At the Meep, on r2SCAN level, the scandium iridium indium boride Sc2Ir5InB2 [No. 127] shows a contrast of the mask's dense lines of 94.8 % and a mask's difference in best focus between two pitches of 7.0 nm. At the the Boltzmann equation for a metal (r2SCAN, scaled by Ziman's formula, with PBEsol's spin-orbit correction) level, the hafnium zirconium silicide HfZrSi [No. 69] (spin-orbit: if heavy) shows a phonon-limited resistivity at 77 K by Ziman's formula in r2SCAN, with any correction for spin-orbit coupling of 3.20 μΩ cm. At the GGA-PBEsol level, Sc4SiSe3 [No. 139] shows a bulk modulus of 88 GPa. At the r²SCAN level, a (110)-oriented surface of LuScNi4B4C2 [No. 123] (non-spin-polarized) shows a surface energy of 1.97 J/m2. At the GGA-PBEsol level, a (0001)-oriented surface of scandium magnesium nitride ScMg9N2 [No. 160] shows a surface energy of 0.71 J/m2. According to r²SCAN, the yttrium indium oxide YInO2 [No. 8] has a formation energy of -2.52 eV/atom. At the r²SCAN level, the (110) surface of VB4 [Immm] shows a surface energy of 2.60 J/m2. At the vdW-DF-cx level, Na2PdSe2 [Cmc21] shows a density of 4.57 g/cm³ and an energy above competing phases of -33 meV/atom. At the r2SCAN+D4 level, CdSb2Se2S2 [No. 166] shows a shear modulus of 20 GPa and a Young's modulus of 52 GPa. At the r²SCAN level, CaYB3O7 [No. 35] (temperature: 300) shows a lattice thermal conductivity along c at 300 K by the Boltzmann equation in r2SCAN of 12.79 W/(m K). According to r²SCAN, CrVO4-type VPO4 [No. 63] has a density of 3.77 g/cm³, an energy above competing phases of -38 meV/atom and a cohesive energy of 5.79 eV/atom. At the r²SCAN level, the lithium carbide LiC5 [No. 65] shows a shear modulus of 109 GPa and a Young's modulus of 263 GPa. At the r2SCAN+rVV10 level, a (213)-oriented surface of ZrNb2SbTe6 [No. 139] shows a work function of 4.91 eV. At the r2SCAN+rVV10 level, the barium magnesium titanium phosphide Ba2Mg2TiP4 [No. 132] shows a density of 3.59 g/cm³, an energy above competing phases of 82 meV/atom and a cohesive energy of 4.14 eV/atom. At the r2SCAN+rVV10 level, a (01-12)-oriented surface of Mo3S3Br [No. 148] shows a surface energy of 0.68 J/m2. At the r²SCAN level, the nickel copper silicide NiCuSi [No. 194] shows a volume of 11.2 Å³/atom.